First-principles data

| Crystal | Symmetry | Case | experimental value | Functional | Remark | Result |
|---|---|---|---|---|---|---|
| ordered Si$_{0.25}$Ge$_{0.75}$ | P3m1, no. 156 | (11-20) surface plane, 4.0 Å film with H-terminated surfaces | - | DFT (PBEsol) | - | ionisation energy 5.40 eV |
| Hf2N2ClBr | R3m | sheet, 3 layers | - | PBE+D3(BJ) | doubtful | electron affinity (EA) 4.11 eV |
| hcp Zn | P6$_{3}$/mmc, no. 194 | (10-10) surface plane, 9.1 Å slab | Zn (P63/mmc): mean surface energy = 0.83 J/m² (solid-vapor, at the melting point) | PBE+D3 | - | specific surface energy 1.04 J/m^2 |
| V$_{2}$O$_{5}$ | Pnma, no. 62 | neutral vacancy on the vanadium sublattice (5-fold site), 28-atom simulation cell | - | DFT (PBE) | - | total spin magnetic moment of the cell 0.999 μB |
| ordered Si$_{2.5}$Ge$_{0.5}$N$_{4}$ | R-3m, no. 166 | - | - | PET-MAD-S 1.6 (machine-learned potential) | - | formation enthalpy -0.94 eV atom⁻¹ |
| ordered CdS$_{0.5}$Te$_{0.5}$ | P3m1, no. 156 | (11-20) surface plane, 6.5 Å slab | - | PBE+D3(BJ) | - | electron affinity (EA) 3.61 eV |
| KSbO$_{3}$ | R-3, no. 148 | (11-20) surface plane, 5.5 Å slab | - | DFT (PBE) | - | average distance from each atom to its closest neighbor 2.075 Å; film thickness (nucleus to nucleus) 5.352 Å; min. internuclear distance 1.863 Å |
| SnSe | - | (001) thin film, ca. 12 Å thick, outermost selenium exchanged for sulfur | - | DFT-LDA | - | ionisation energy 4.61 eV |
| orthorhombic CaH$_{2}$ | - | (010) surface plane, 5.3 Å slab | - | DFT (PBEsol) | - | film thickness (nucleus to nucleus) 4.276 Å; min. internuclear distance 2.091 Å |
| Al$_{2}$AsN | P-4m2, no. 115 | - | - | DFT (PBEsol) | - | DOS within ~0.4 eV of E$_{F}$ 0.207 states/eV per atom |
| PtBiSb | R3, no. 146 | In at the Bi position (site 1 of 2), In doping level: 12.5% | - | r2SCAN meta-GGA | - | a 9.361 Å; length of lattice vector c 11.51 Å; ⟨d$_{NN}$⟩ (dopant site, 4-fold coordination) 2.818 Å; per-atom volume change ΔV/V$_{0}$ -0.484 % |
| SrMg$_{2}$FeH$_{8}$ | P-3m1, no. 164 | Ga at the Mg position, 1 of 6 replaced | - | DFT (PBE) | doubtful | total spin magnetic moment of the cell 0.468 μB; maximum local spin moment 0.095 μB |
| In2GeSiO7 | Cm | neutral H interstitial, 33-atom cell | - | BLYP+D3(BJ) | - | calculated maximum bandgap in the neighbourhood of the Fermi energy 2.391 eV; calculated highest occupied to lowest unoccupied eigenvalue gap 0.000 eV |
| HgCd$_{2}$S$_{2}$Se | P3m1, no. 156 | Al at the Cd position (next to 4 S), 1 of 8 replaced | - | DFT (PBE) | - | a 4.265 Å; length of lattice vector c 10.45 Å; ⟨d$_{NN}$⟩ (dopant site, 4-fold coordination) 2.336 Å; per-atom volume change ΔV/V$_{0}$ -0.729 % |
| LiAlS$_{2}$ | P3m1, no. 156 | (11-20) surface plane, 7.5 Å slab | - | HSE06@PBE | - | calculated E$_{g}$ (direct) 3.850 eV |
| ordered W$_{0.5}$Mo$_{0.5}$Se$_{2}$ | Pmmn, no. 59 | - | - | MACE-MPA-0+D3(BJ) (machine-learned potential) | - | volume 20.6 Å³ per atom |